| Crystal | Case | Theory | Shortest C-Ti bond length between adsorbate and surface [Å] | Shortest S-Ti bond length between adsorbate and surface [Å] | Largest-magnitude change in S-C bond length on adsorption (signed) [Å] | Largest Δd(C-C) on adsorption [Å] | Largest-magnitude change in C-H bond length on adsorption (signed) [Å] |
|---|---|---|---|---|---|---|---|
| thiophene adsorbed on bare TiN(100) | molecular adsorbate, areal density 0.86 nm⁻² | r²SCAN+rVV10 | 2.27 | 2.57 | 0.139 | 0.107 | 0.016 |